Computed values

When the scandium platinum phosphide Sc2Pt8P (No. 123) is calculated with SevenNet-l3i5 (machine-learned potential), the enthalpy of formation is -0.92 eV per atom.
We ran MACE-MPA-0 (machine-learned potential) on the La-Co-Sn compound La5CoSn (No. 123) and found that its enthalpy of formation is -0.29 eV per atom.
When Hf2Ti2In2AlGa (No. 25) is calculated with SevenNet-0 (machine-learned potential), the enthalpy of formation is -0.35 eV per atom.
When C8H6N2O2Se4 (No. 2) is calculated with optB88-vdW, the enthalpy of formation is -0.11 eV per atom.
When WSi3C4 (No. 160) is calculated with LAK (remark: doubtful: it includes the strain energy of another functional's geometry), the enthalpy of formation is 0.02 eV per atom.
When the iron indium tin oxide FeIn2SnO6 (No. 146) is calculated with r2SCAN+rVV10 (remark: doubtful: it includes the strain energy of another functional's geometry), the enthalpy of formation is -1.74 eV per atom.
When the ruthenium nickel silicide RuNi2Si4 (No. 166) is calculated with SCAN+rVV10, the enthalpy of formation is -0.37 eV per atom.
When PtNi3S6 (R3) is calculated with PBEsol, the enthalpy of formation is -0.37 eV per atom.
When TiCo6Al5 (Cmmm) is calculated with r2SCAN, the enthalpy of formation is -0.53 eV per atom.
When the Zr-Ni-Ag compound ZrNi5Ag2 (No. 139) is calculated with MACE-MPA-0 (machine-learned potential), the enthalpy of formation is -0.06 eV per atom.
We ran r2SCAN-L on TaWSi2C4 (No. 156) and found that its enthalpy of formation is 0.05 eV per atom.
We ran PET-OMat-S (machine-learned potential) on the platinum silver phosphide Pt5AgP (No. 123) and found that its enthalpy of formation is -0.20 eV per atom.